First-principles data

crystal, symmetry, system, functional, computed band gap E_g [eV]
AlBAs2, No. 160, "(0001) biaxial strain, ε = -0.8%", HSE06 hybrid DFT, 0.98
BeZnS2, No. 115, -, HSE03, 3.86